r2SCAN + spin-orbit coupling gives electrons in BiRuSe (P21/c) (remark: The undoped crystal's own electrons and holes change the coefficient by 10 μV/K or more up to 10¹⁹ per cm³ at 600 K and up to 10²⁰ at 900 K, and the second set's often at heavier doping and lower temperature too. Those values hang on the gap, and on giving electrons and holes the same relaxation time. r2SCAN usually makes a gap too narrow. HSE06 gives these bands a gap of 0.80 eV) a thermopower S with 1e+18 carriers/cm³ at 900 K of -152 μV/K, a thermopower S with 1e+19 carriers/cm³ at 900 K of -207 μV/K, a thermopower S with 1e+20 carriers/cm³ at 900 K of -272 μV/K and a thermopower S with 1e+21 carriers/cm³ at 900 K of -117 μV/K.
HSE06 + spin-orbit coupling gives electrons in the conduction band of orthorhombic GaY3S6 (Cmc2_1) a thermopower S with 1e+18 carriers/cm³ at 900 K of -717 μV/K, a thermopower S with 1e+19 carriers/cm³ at 900 K of -518 μV/K, a thermopower S with 1e+20 carriers/cm³ at 900 K of -322 μV/K and a thermopower S with 1e+21 carriers/cm³ at 900 K of -132 μV/K.
r2SCAN + spin-orbit coupling predicts that electrons in the conduction band of tetragonal ScSr2O3F (P4/nmm) has a thermopower S with 1e+18 carriers/cm³ at 900 K of -544 μV/K, a thermopower S with 1e+19 carriers/cm³ at 900 K of -348 μV/K and a thermopower S with 1e+20 carriers/cm³ at 900 K of -162 μV/K.
HSE06 + spin-orbit coupling gives electrons in the conduction band of triclinic Ti2Ba5N6 (P-1) a thermopower S with 1e+18 carriers/cm³ at 900 K of -653 μV/K, a thermopower S with 1e+19 carriers/cm³ at 900 K of -455 μV/K, a thermopower S with 1e+20 carriers/cm³ at 900 K of -261 μV/K and a thermopower S with 1e+21 carriers/cm³ at 900 K of -97 μV/K.